First-principles data

With HSE06, we obtain for the (100) surface of CdHg$_2$Zn$_2$Te$_5$ [C2] (film 10.0 angstroms in thickness) a surface formation energy of 0.4 J m-2.
Calculations on neutral antisite tin on the sulfur sublattice (next to 4 Hg and 2 Sn) in Sn$_2$HgS$_3$ [I4/mmm] (30-site supercell) with r²SCAN yield a mean radial shift ⟨Δr⟩ of the defect's first neighbours (negative if inward) of 0.028 Å and a maximum host-atom displacement Δr$_{max}$ of 0.331 Å.
Calculations on the neutral indium self-interstitial in Ca$_2$AgIn$_8$ [P4/mmm] (pure-element reservoirs, 44-atom supercell) with r²SCAN+D4 (remark: doubtful) yield an energy of formation of 0.1 eV.
With HSE12s, we obtain for the (110) surface of Pd$_5$Zn$_4$Al [P4/mmm] (film 6.6 angstroms in thickness) a DOS near E$_F$ (about ±0.2 eV) of 0.317 states/eV per atom.
With WC, we obtain for the (100) surface of NaLiTe [P4/nmm] (11.2 Å film) (remark: doubtful: it includes the strain energy of another functional's geometry) a surface formation energy of 0.4 J m-2.
Calculations on the neutral selenium vacancy (site 8 of 8) in Pb$_4$Cd$_3$SnSe$_8$ [Pm] (32-site supercell) with r²SCAN yield a mean radial shift ⟨Δr⟩ of the defect's first neighbours (negative if inward) of -0.155 Å and a maximum host-atom displacement Δr$_{max}$ of 0.505 Å.
Calculations on the (11-20) surface of PdNiCuIn2 [P3m1] (8.6 Å film) with r²SCAN yield a WF of 4.4 eV.
With HSE06+D3(BJ), we obtain for the neutral selenium vacancy (next to 1 Mo and 2 V) in Mo$_3$VS$_6$Se$_2$ [Pm] (pure-element reservoirs, 24-atom supercell) (remark: doubtful: it includes the strain energy of another functional's geometry) an energy of formation of 2.4 eV.
Calculations on substitutional chromium in body-centered cubic Ta (sublattice concentration 1/32) with r²SCAN yield a substitutional energy of 0.6 eV.
Calculations on the (11-20) surface of MgScS$_2$ [R-3m] (film 10.8 angstroms in thickness) with mBEEF yield a WF of 3.3 eV.
With HSE06, we obtain for neutral antisite tantalum on the niobium sublattice (site 2 of 6) in Ta$_2$Nb$_6$AsP$_7$ [Pm] (pure-element reservoirs, 32-atom supercell) (remark: doubtful: it includes the strain energy of another functional's geometry) an energy of formation of 0.2 eV.
With HSE06, we obtain for the (100) surface of In$_5$N$_2$P$_2$Sb [I-4m2] (film 3.9 angstroms in thickness) (remark: doubtful: the gap is so narrow that the bands may be crossed or inverted) a calculated min. direct gap of 0.179 eV.
Calculations on the (100) surface of FrLiPo [P4/nmm] (12.9 Å film) with PBEsol yield a CBM depth below vacuum of 2.5 eV.
Calculations on Rb2TeO2F4 [I4/m] with SevenNet-l3i5 (machine-learned potential) yield an elastic constant C$_{44}$ of 6.27 GPa, a VRH Poisson's ratio of 0.250, a polycrystalline longitudinal elastic wave velocity v$_l$ of 2.230 km s⁻¹, a transverse elastic wave velocity in the polycrystal of 1.287 km s⁻¹ and a Debye characteristic temperature from elastic data of 154.7 K.
With PBEsol, we obtain for a ruthenium-on-iridium substitution (8-fold site) in Ti$_2$FeIr$_2$PdAl$_2$ [P-4m2] (sublattice concentration 1/8) a DOS near E$_F$ (about ±0.4 eV) of 0.506 states/eV per atom, a DOS spin polarization near E$_F$ of 20.07 %, a total spin magnetic moment of the cell of 1.537 μB and a largest atomic spin magnetic moment of 0.530 μB.
With HSE06, we obtain for the neutral niobium vacancy (10-fold site) in Nb$_4$Sn$_3$ [I4/mmm] (in the niobium-rich limit, using a cell of 35 atoms) (remark: doubtful: it includes the strain energy of another functional's geometry) an energy of formation of 2.2 eV.
With PBEsol, we obtain for an iron-on-palladium substitution in Pd$_2$CuAl [I4/mmm] (dopant: Fe, 10%) a DOS near E$_F$ (about ±0.4 eV) of 0.382 states/eV per atom, a DOS spin polarization near E$_F$ of -29.74 %, a total spin magnetic moment of the cell of 2.144 μB and a largest atomic spin magnetic moment of 2.300 μB.
Calculations on a selenium-on-zinc substitution in ilmenite-type ZnTiO$_3$ [R-3] (sublattice concentration 1/8) with DD-r²SCANH yield a calculated HOMO-LUMO gap of 2.833 eV.
With OFR2, we obtain for Sc$_{10}$SnSiSe$_8$ [P4/m] (remark: doubtful: it includes the strain energy of another functional's geometry) a heat of formation of -1.5 eV atom⁻¹.
With HSE06, we obtain for a neutral As-on-Ga antisite (site 1 of 6) in InGa6P2As5 [Cm] (28-atom cell, from the pure elements) (remark: doubtful: it includes the strain energy of another functional's geometry) an energy of formation of 2.7 eV.
With PBEsol, we obtain for the (10-11) surface of Ir$_3$Cu$_2$ [R-3m] (film 4.6 angstroms in thickness) (remark: doubtful: the cells may differ in a second way, such as a distortion that only some of them made, so their differences needn't come from the stated change) a WF of 5.2 eV.
With HSE06, we obtain for a neutral Sn vacancy (9-fold site) in Ti5Sn4 [P63/mcm] (36-atom cell) a DOS near E$_F$ (about ±0.4 eV) of 0.619 states/eV per atom.
With HSEsol, we obtain for a nanosheet of BaSeS [Cmcm] (1-layer slab) a valence band maximum below the vacuum level of 5.3 eV.
With PBEsol, we obtain for the neutral yttrium vacancy (site 2 of 2) in Y$_4$SnC$_2$Bi [P-6m2] (32-site supercell) (remark: doubtful) a DOS near E$_F$ (about ±0.4 eV) of 0.465 states/eV per atom.